Simulation summary

| compound | symmetry | system | functional | remark | result |
|---|---|---|---|---|---|
| Ti2WPt3 | P3m1, #156 | at 3 GPa | r2SCAN | doubtful: the average over energy may be far from the value at the Fermi level itself, and can even change the other way | average DOS within approximately ±0.2 eV of the Fermi level 0.697 states/eV per atom |
| Fe3Cu4 | R3, #146 | - | HSE06 | - | average DOS within approximately ±0.2 eV of the Fermi level 0.306 states/eV per atom; spin polarisation of the electronic states near the Fermi level -28.50 %; largest local magnetic moment (spin contribution) 3.186 μB |